Relaxed structures from a DFT study of O on P's site at the P core of the perfect 60° dislocation in InP (F-43m)

They can include metastable forms and reference structures, such as a clean host or a free molecule. Learned potentials proposed many of the starting structures, and made any amorphous part.

The defect in the dipole's cell (In288OP287, charge -1), relaxed in r2SCAN:
576
Lattice="19.6787 -20.5315 -0.9592 23.5939 20.5315 0.4259 0 0 16.707" pbc="T T T"
P 23.919 -3.848 -0.061
In 19.036 -2.971 -0.061
In 26.333 -2.993 -0.056
P 21.705 -7.257 0.126
P 29.087 -7.187 0.139
In 24.113 -6.409 0.094
P 16.688 -3.868 0.054
P 31.574 -3.563 0.094
P 21.52 -17.534 0.218
In 23.976 -16.669 0.218
P 24.141 -14.101 0.232
In 26.591 -13.273 0.242
P 26.644 -10.683 0.198
In 21.776 -9.818 0.204
In 29.077 -9.8 0.221
In 16.896 -6.408 0.213
In 31.517 -6.217 0.196
P 11.45 -0.634 0.192
In 16.809 -16.678 0.271
P 16.948 -14.123 0.339
In 19.344 -13.24 0.266
P 19.374 -10.683 0.263
In 14.615 -9.833 0.404
P 14.535 -7.298 0.425
In 12.101 -3.075 0.424
In 34.204 -2.89 0.412
P 12.239 -10.709 0.534
In 9.831 -6.672 0.607
P 42.17 -0.463 0.589
In 37.481 0.437 0.615
P 9.861 -4.181 0.691
P 35.009 -0.41 0.69
P 7.409 -7.345 0.751
P 38.005 2.961 0.769
In 5.327 -2.968 0.895
In 33.447 4.064 0.939
In 35.857 7.304 0.889
P 33.44 6.571 1
In 1.356 0.461 1.12
P 31.091 3.178 1.071
In 31.012 10.67 1.098
P 6.055 -0.506 1.153
In 8.595 0.189 1.217
In 28.656 7.342 1.172
P 28.615 9.867 1.202
P 9.235 2.735 1.282
In 11.781 3.595 1.304
P 11.768 6.242 1.268
P 26.306 6.42 1.304
In 14.184 7.205 1.332
P 14.206 9.822 1.265
P 21.481 9.808 1.342
In 16.642 10.674 1.331
In 23.877 10.687 1.304
P 23.944 13.243 1.341
P 16.727 13.259 1.331
In 26.335 14.138 1.287
In 26.441 3.874 1.359
P 19.109 6.384 1.386
In 21.513 7.246 1.372
In 19.173 14.098 1.369
P 19.417 16.66 1.439
P 26.526 16.686 1.383
In 21.873 17.551 1.442
P 14.831 -0.539 1.503
P 16.843 2.955 1.453
P 24.1 2.955 1.472
In 19.254 3.819 1.479
In 17.201 0.404 1.645
P 22.143 -0.466 1.728
P 29.314 -0.418 1.718
In 24.512 0.421 1.714
P 20.267 -3.851 2.043
In 22.651 -2.992 2.003
In 31.422 0.852 2.03
P 27.668 -3.801 2.067
In 15.468 -2.982 2.119
In 30.117 -2.898 2.123
P 25.371 -7.248 2.193
In 20.483 -6.401 2.208
In 27.794 -6.378 2.211
In 20.357 -16.661 2.311
P 20.524 -14.102 2.348
In 22.942 -13.236 2.318
P 22.99 -10.67 2.293
P 30.278 -10.718 2.323
In 25.415 -9.823 2.277
P 18.1 -7.271 2.298
P 32.73 -7.155 2.309
P 17.938 -17.567 2.351
In 15.804 -13.23 2.438
In 18.186 -9.819 2.356
P 15.802 -10.689 2.475
In 13.336 -6.443 2.524
In 35.204 -6.38 2.455
P 35.4 -3.802 2.509
In 11.044 -9.906 2.639
P 13.174 -3.91 2.553
In 37.917 -2.992 2.57
P 10.999 -7.394 2.71
O 9.688 -1.204 2.71
P 38.581 -0.483 2.697
In 41.035 0.431 2.68
In 8.813 -3.292 2.773
In 34.057 0.682 2.821
In 6.282 -6.45 2.855
In 36.951 3.922 2.871
P 6.386 -3.908 2.955
P 34.558 3.167 3.005
P 37.013 6.45 2.962
In 32.256 7.372 3.104
P 2.514 -0.43 3.2
In 29.914 4.043 3.17
P 29.866 6.553 3.248
P 32.215 9.886 3.174
In 5.006 0.441 3.261
P 5.489 2.982 3.263
In 7.999 3.766 3.299
P 8.115 6.356 3.292
In 10.571 7.196 3.337
In 27.442 10.719 3.303
In 13.007 10.754 3.334
In 13.269 0.258 3.368
P 13.098 2.846 3.43
P 15.443 6.351 3.435
In 25.107 7.278 3.395
P 17.86 9.804 3.423
P 25.065 9.828 3.385
In 20.279 10.665 3.433
P 27.481 13.259 3.36
In 22.784 14.116 3.441
P 27.641 3.011 3.452
In 15.541 3.758 3.517
In 22.887 3.835 3.548
P 22.73 6.39 3.462
In 17.866 7.225 3.466
P 20.368 13.232 3.452
P 23.032 16.673 3.519
In 25.454 17.594 3.499
P 20.506 2.962 3.585
P 18.503 -0.463 3.757
P 25.751 -0.472 3.835
In 20.886 0.419 3.777
In 28.072 0.497 3.77
P 10.799 -0.736 3.86
P 23.921 -3.85 4.115
In 19.032 -2.977 4.108
In 26.335 -2.993 4.121
P 16.685 -3.872 4.214
P 21.708 -7.258 4.302
P 29.089 -7.185 4.317
In 24.116 -6.41 4.27
P 31.575 -3.561 4.271
P 21.523 -17.534 4.39
In 16.811 -16.676 4.448
In 23.979 -16.66 4.387
P 24.142 -14.094 4.406
In 26.591 -13.265 4.413
In 19.347 -13.24 4.442
P 19.378 -10.683 4.438
P 26.645 -10.678 4.373
In 21.779 -9.819 4.38
In 29.078 -9.796 4.399
In 16.896 -6.411 4.383
In 31.517 -6.214 4.374
P 16.951 -14.12 4.514
In 14.617 -9.838 4.572
P 14.536 -7.304 4.582
In 11.934 -3.009 4.625
In 34.202 -2.885 4.591
P 12.241 -10.709 4.707
In 9.786 -6.599 4.8
P 42.172 -0.462 4.76
In 37.484 0.44 4.791
P 7.386 -7.338 4.936
P 35.016 -0.409 4.868
P 38.007 2.963 4.946
P 9.701 -4.091 4.951
In 5.43 -2.9 5.082
In 33.447 4.064 5.116
In 35.856 7.304 5.064
P 31.091 3.178 5.245
P 33.439 6.572 5.176
P 6.341 -0.461 5.251
In 1.359 0.459 5.283
In 31.007 10.677 5.278
In 9.001 0.419 5.385
P 9.273 2.965 5.408
In 28.655 7.345 5.351
P 14.216 9.845 5.44
P 28.612 9.87 5.381
In 11.821 3.699 5.501
In 26.441 3.875 5.534
P 11.79 6.312 5.451
P 26.305 6.421 5.48
In 14.21 7.237 5.507
In 21.513 7.246 5.548
P 21.486 9.81 5.519
In 16.652 10.686 5.505
In 23.883 10.695 5.481
P 16.733 13.268 5.506
P 23.963 13.253 5.517
In 19.179 14.102 5.543
In 26.357 14.16 5.464
P 14.773 -0.553 5.578
P 16.84 2.947 5.635
P 24.1 2.956 5.647
P 19.109 6.379 5.564
P 19.42 16.663 5.612
P 26.607 16.709 5.555
In 21.877 17.551 5.613
In 19.253 3.812 5.657
In 17.165 0.39 5.767
P 22.143 -0.468 5.894
P 29.314 -0.419 5.896
In 24.512 0.421 5.888
P 20.263 -3.851 6.214
P 27.67 -3.8 6.244
In 22.648 -2.994 6.176
In 31.426 0.847 6.195
In 15.445 -2.982 6.259
In 30.119 -2.898 6.299
P 25.372 -7.247 6.371
In 20.483 -6.402 6.382
In 27.795 -6.377 6.388
P 17.941 -17.567 6.526
In 20.36 -16.661 6.483
P 20.527 -14.102 6.524
In 22.946 -13.236 6.496
P 22.992 -10.67 6.47
P 30.28 -10.704 6.505
In 18.188 -9.822 6.53
In 25.416 -9.822 6.455
P 18.101 -7.274 6.467
P 32.734 -7.151 6.486
In 15.805 -13.231 6.612
P 15.803 -10.69 6.646
In 35.207 -6.378 6.633
In 13.33 -6.449 6.665
P 13.154 -3.915 6.656
P 35.405 -3.8 6.684
In 37.922 -2.992 6.745
In 11.039 -9.897 6.802
P 10.99 -7.383 6.862
P 38.584 -0.482 6.872
In 41.039 0.43 6.853
In 6.276 -6.438 7.048
In 34.057 0.682 6.994
In 36.951 3.921 7.047
In 8.75 -3.138 7.117
P 37.013 6.45 7.136
P 6.364 -3.901 7.18
P 34.557 3.166 7.182
P 2.562 -0.433 7.331
In 5.079 0.435 7.317
In 29.915 4.04 7.347
In 32.256 7.373 7.28
P 32.213 9.886 7.349
P 5.507 2.987 7.421
P 29.867 6.55 7.424
In 7.999 3.812 7.487
P 8.114 6.394 7.474
In 10.573 7.214 7.531
In 27.44 10.724 7.483
In 13.011 10.76 7.515
P 27.477 13.263 7.546
P 9.583 -0.729 7.576
P 13.145 2.849 7.593
P 27.64 3.012 7.628
P 15.457 6.377 7.613
P 22.73 6.391 7.639
In 17.879 7.24 7.644
In 25.108 7.279 7.572
P 17.866 9.816 7.598
P 25.064 9.83 7.564
In 20.286 10.672 7.608
P 20.373 13.238 7.627
In 22.79 14.121 7.612
In 25.472 17.597 7.646
In 13.595 0.268 7.663
In 15.557 3.793 7.698
In 22.889 3.835 7.724
P 23.045 16.677 7.684
P 20.508 2.962 7.762
P 18.492 -0.459 7.905
In 20.879 0.415 7.937
In 28.071 0.499 7.946
P 25.75 -0.472 8.009
P 23.918 -3.851 8.288
In 19.019 -2.972 8.272
In 26.332 -2.993 8.297
In 24.115 -6.412 8.448
P 16.672 -3.876 8.36
P 31.575 -3.56 8.449
P 21.706 -7.26 8.477
P 29.089 -7.18 8.497
In 16.893 -6.414 8.548
P 21.532 -17.536 8.56
In 16.812 -16.679 8.623
In 23.988 -16.671 8.553
P 24.145 -14.1 8.581
In 26.587 -13.253 8.599
In 19.349 -13.243 8.619
P 19.378 -10.686 8.614
P 26.644 -10.667 8.556
In 21.78 -9.82 8.558
In 29.078 -9.791 8.581
In 31.519 -6.213 8.551
P 16.951 -14.123 8.689
In 14.614 -9.835 8.739
P 14.53 -7.301 8.736
P 11.48 -0.647 8.681
In 12.076 -3.103 8.829
In 34.205 -2.889 8.765
P 12.237 -10.706 8.871
P 42.192 -0.464 8.921
In 9.816 -6.621 8.985
P 35.012 -0.409 9.044
In 37.484 0.437 8.967
P 7.405 -7.335 9.113
P 9.809 -4.133 9.139
P 38.007 2.96 9.121
In 35.855 7.306 9.235
In 5.349 -2.928 9.289
In 33.447 4.063 9.292
In 1.387 0.456 9.419
P 31.091 3.176 9.423
P 33.44 6.571 9.351
P 6.064 -0.447 9.495
In 28.656 7.346 9.525
In 31.011 10.68 9.454
In 8.565 0.426 9.579
P 9.222 2.921 9.583
P 11.779 6.267 9.624
P 14.212 9.834 9.617
P 28.616 9.871 9.557
In 26.341 14.153 9.648
In 11.807 3.626 9.658
In 26.442 3.876 9.711
P 19.118 6.393 9.742
P 26.307 6.422 9.656
In 14.194 7.221 9.685
In 21.52 7.253 9.725
P 21.486 9.815 9.697
In 16.648 10.681 9.681
In 23.882 10.695 9.659
P 16.732 13.264 9.682
P 23.95 13.251 9.697
In 19.178 14.101 9.718
P 26.544 16.702 9.744
P 14.939 -0.55 9.842
P 16.862 2.96 9.81
P 24.101 2.957 9.824
In 19.267 3.829 9.834
P 19.425 16.663 9.785
In 21.884 17.553 9.778
In 17.278 0.413 9.986
P 22.14 -0.465 10.063
P 29.312 -0.417 10.072
In 24.51 0.421 10.06
In 22.645 -2.992 10.347
P 20.26 -3.85 10.379
P 27.664 -3.8 10.421
In 31.422 0.85 10.385
In 15.511 -3.009 10.457
In 30.114 -2.898 10.478
P 22.99 -10.675 10.649
In 25.415 -9.827 10.643
P 18.097 -7.274 10.638
P 25.368 -7.25 10.552
In 20.479 -6.401 10.555
In 27.791 -6.377 10.568
P 17.944 -17.569 10.701
In 20.365 -16.668 10.657
P 20.527 -14.107 10.702
In 22.947 -13.243 10.673
P 30.279 -10.717 10.68
In 18.186 -9.822 10.703
P 32.731 -7.155 10.663
In 15.805 -13.231 10.786
P 15.8 -10.69 10.815
In 35.204 -6.38 10.807
In 13.365 -6.494 10.861
P 13.24 -3.976 10.88
P 35.402 -3.802 10.861
In 37.92 -2.992 10.916
In 11.047 -9.92 10.981
P 11.017 -7.413 11.045
P 38.592 -0.484 11.043
In 41.05 0.427 11.017
In 6.282 -6.444 11.22
In 34.059 0.681 11.174
In 36.952 3.92 11.221
P 6.381 -3.911 11.345
In 8.779 -3.172 11.251
P 37.013 6.449 11.307
P 34.558 3.166 11.357
P 2.462 -0.43 11.54
In 29.913 4.04 11.523
In 32.255 7.368 11.456
P 32.216 9.88 11.524
In 4.921 0.468 11.572
P 5.486 2.994 11.612
P 29.865 6.55 11.601
P 9.541 -0.74 11.656
In 7.992 3.807 11.669
P 8.108 6.386 11.656
In 10.573 7.196 11.7
In 25.111 7.281 11.749
P 25.066 9.831 11.74
In 27.443 10.723 11.658
In 13.007 10.755 11.69
P 27.48 13.261 11.721
In 13.554 0.265 11.794
P 13.144 2.844 11.763
P 27.639 3.01 11.805
P 15.454 6.371 11.788
P 22.734 6.396 11.816
In 17.875 7.238 11.821
P 17.862 9.814 11.776
In 20.281 10.67 11.786
P 20.364 13.235 11.805
In 22.778 14.116 11.793
In 25.431 17.59 11.844
P 20.516 2.968 11.939
In 15.56 3.786 11.868
In 22.895 3.841 11.902
P 23.014 16.673 11.869
P 18.547 -0.457 12.115
In 20.919 0.425 12.129
In 28.067 0.495 12.123
P 25.743 -0.471 12.187
P 23.912 -3.847 12.466
In 19.056 -2.974 12.459
In 26.328 -2.993 12.473
In 24.109 -6.409 12.624
P 16.717 -3.884 12.563
P 31.574 -3.564 12.625
P 21.521 -17.537 12.746
In 23.98 -16.668 12.747
P 26.645 -10.691 12.739
In 21.774 -9.819 12.733
P 21.7 -7.257 12.654
P 29.086 -7.19 12.672
In 16.909 -6.421 12.734
In 31.515 -6.218 12.729
In 16.813 -16.677 12.798
P 24.141 -14.102 12.767
In 26.594 -13.285 12.797
In 19.346 -13.241 12.794
P 19.371 -10.682 12.792
In 29.075 -9.803 12.757
P 11.43 -0.638 12.798
P 16.948 -14.119 12.867
In 14.625 -9.856 12.925
P 14.555 -7.327 12.935
In 34.204 -2.886 12.944
In 12.074 -3.089 12.977
P 12.246 -10.724 13.05
In 9.826 -6.64 13.15
P 42.156 -0.465 13.114
In 37.494 0.439 13.14
P 35.023 -0.41 13.219
P 7.411 -7.344 13.284
P 9.82 -4.153 13.287
P 38.009 2.964 13.298
In 5.353 -2.939 13.448
In 35.858 7.292 13.413
In 33.446 4.06 13.468
P 33.439 6.567 13.528
In 1.335 0.462 13.638
P 31.09 3.173 13.597
In 31.013 10.672 13.629
P 6.042 -0.457 13.664
In 8.558 0.384 13.697
In 28.657 7.344 13.704
P 28.616 9.868 13.733
P 9.218 2.886 13.756
In 11.799 3.611 13.828
P 11.775 6.255 13.798
P 26.307 6.421 13.833
P 14.207 9.828 13.793
In 23.88 10.692 13.836
In 26.341 14.148 13.822
In 26.443 3.876 13.888
P 19.115 6.391 13.917
In 14.188 7.215 13.858
In 21.518 7.251 13.902
P 21.485 9.813 13.873
In 16.643 10.677 13.859
P 23.949 13.249 13.873
P 16.725 13.261 13.86
In 19.17 14.097 13.897
P 26.545 16.696 13.919
P 14.936 -0.558 13.987
P 16.859 2.957 13.986
P 24.102 2.957 14.003
In 19.264 3.827 14.009
P 19.407 16.66 13.965
In 21.861 17.549 13.964
P 29.311 -0.42 14.249
In 17.271 0.41 14.16
In 24.514 0.423 14.247
P 22.145 -0.463 14.261
In 22.651 -2.99 14.534
In 31.426 0.841 14.544
P 20.266 -3.848 14.577
P 27.665 -3.802 14.596
In 15.514 -3.002 14.632
P 25.367 -7.248 14.724
In 20.481 -6.4 14.74
In 27.792 -6.379 14.741
In 30.115 -2.901 14.65
In 20.358 -16.663 14.84
P 22.988 -10.671 14.824
In 25.413 -9.824 14.811
P 18.099 -7.271 14.832
P 32.729 -7.162 14.84
P 17.938 -17.567 14.88
P 20.522 -14.103 14.879
In 22.941 -13.238 14.852
P 30.275 -10.731 14.856
In 18.185 -9.819 14.887
In 15.804 -13.23 14.969
P 15.8 -10.689 15.011
In 13.366 -6.49 15.035
In 35.202 -6.384 14.988
P 13.241 -3.971 15.033
P 35.401 -3.805 15.039
In 37.917 -2.993 15.102
In 11.052 -9.934 15.155
P 11.025 -7.428 15.212
P 38.582 -0.483 15.228
In 41.036 0.43 15.213
In 34.059 0.68 15.344
In 6.284 -6.455 15.387
In 8.782 -3.197 15.381
In 36.951 3.92 15.4
P 6.382 -3.922 15.507
P 34.557 3.165 15.535
P 37.012 6.449 15.492
In 32.255 7.365 15.633
P 2.468 -0.435 15.726
In 29.914 4.035 15.699
P 32.218 9.878 15.701
P 9.54 -0.768 15.793
In 4.941 0.448 15.761
P 5.481 2.973 15.798
P 8.117 6.319 15.849
P 29.866 6.546 15.777
In 27.441 10.718 15.834
In 13.584 0.28 15.94
P 13.14 2.849 15.94
In 8.007 3.713 15.88
In 10.566 7.179 15.876
In 25.108 7.277 15.926
P 25.064 9.827 15.917
In 13.004 10.746 15.869
P 27.48 13.256 15.895
P 27.639 3.011 15.982
In 15.553 3.792 16.039
P 15.451 6.374 15.963
P 22.731 6.391 15.993
In 17.873 7.237 15.996
P 17.86 9.812 15.953
In 20.279 10.668 15.962
P 20.361 13.233 15.982
In 22.775 14.115 15.968
P 23.009 16.671 16.045
In 25.425 17.589 16.014
P 20.508 2.964 16.117
In 22.89 3.836 16.079
P 18.507 -0.455 16.311
In 20.891 0.42 16.316
In 28.071 0.498 16.301
P 25.75 -0.472 16.368
